Computed values

compound  space group  system  functional  remark  result
CdSe  -  slab cut parallel to the (110) plane, about 8 Å thick, with S for the outermost Se  GGA-PBEsol  -  ionization energy 5.25 eV
MoTaTe4  P-6m2  -  r²SCAN  -  density of states within about 0.4 eV of the Fermi level 0.405 states/eV per atom
hexagonal BiNa3  P63/mmc  (0001) surface, 14.4 Å film  DFT-LDA  -  surface energy 0.35 J/m²
LaCu2Ge2  I4/mmm  neutral H interstitial, 25-atom cell, from the pure elements  PBE+D3(BJ)  doubtful: it includes the strain energy of another functional's geometry  formation energy 0.46 eV
Al4BAs5  Imm2  -  SevenNet-0 (machine-learned potential)  -  transverse speed of sound in a polycrystal 2.953 km/s; elastic Debye temperature 353.4 K
InAs  -  slab cut parallel to the (110) plane, about 11 Å thick  PBE0@PBE  -  electron affinity 3.78 eV
TaHfN2  P-6m2  (11-20) surface, 6.0 Å film  GGA-PBEsol  -  work function 4.11 eV
CuCo9  Amm2  (010) surface, 6.3 Å film  GGA-PBE  -  density of states within about 0.2 eV of the Fermi level 1.126 states/eV per atom; spin polarisation near the Fermi level -77.12 %; largest spin moment on one atom 1.944 μB